Computed values

[LDA] Ag3Al2Sr [P6/mmm] (remark: doubtful): density of states within about 0.4 eV of the Fermi energy = 0.441 states/eV per atom
[r2SCAN] Ta3NbCr8 [P-4m2]: density of states within about 0.4 eV of the Fermi energy = 0.969 states/eV per atom, highest Gamma-point phonon wavenumber of the calculated cell = 415.0 cm-1, E_mix (ref. TaCr2 and NbCr2, both Fd-3m) = -0.057 meV atom⁻¹
[vdW-DF-cx] Nb3O8W [Pm-3m], [111] axis strained uniaxially by +1.6%: density of states within about 0.4 eV of the Fermi energy = 1.067 states/eV per atom, strain energy per atom = 0.960 meV atom⁻¹, axial stress under uniaxial loading (tensile positive) = 2.382 GPa
[MS0] CoNNi2Ti [P4/mmm]: density of states within about 0.4 eV of the Fermi energy = 0.611 states/eV per atom, spin polarization near E_F = 31.71 %, largest local magnetic moment (spin contribution) = 1.372 Bohr magnetons
[r²SCAN+SOC] LaYBi2 [C2/m]: density of states within about 0.4 eV of the Fermi energy = 0.172 states/eV per atom
[LDA] Nb2S [P4/nmm]: density of states within about 0.4 eV of the Fermi energy = 0.602 states/eV per atom
[r2SCAN] Ge3SiSn2Sr4 [Cm]: density of states within about 0.4 eV of the Fermi energy = 0.338 states/eV per atom, highest Gamma-point phonon wavenumber of the calculated cell = 338.1 cm-1, E_mix (ref. Sr2SnGe2 and Sr2SnSi2, both Cmmm) = 0.314 meV atom⁻¹
[r2SCAN] Lu2O6ScSn3 [C2/m]: density of states within about 0.4 eV of the Fermi energy = 0.121 states/eV per atom, highest Gamma-point phonon wavenumber of the calculated cell = 577.4 cm-1, E_mix (ref. ScSnO2 and LuSnO2, both R-3m) = 2.898 meV atom⁻¹
[r²SCAN+SOC] Ru3ZnSiGe [I4/mmm]: density of states within about 0.4 eV of the Fermi energy = 0.580 states/eV per atom
[PBEsol] HfMo4Zr [F-43m]: density of states within about 0.4 eV of the Fermi energy = 0.600 states/eV per atom, highest Gamma-point phonon wavenumber of the calculated cell = 338.6 cm-1
[r²SCAN+SOC] HfAgGa [P-6m2]: density of states within about 0.4 eV of the Fermi energy = 0.503 states/eV per atom
[LDA (VWN)] Ag3Au3Zn4 [C2/m]: density of states within about 0.4 eV of the Fermi energy = 0.255 states/eV per atom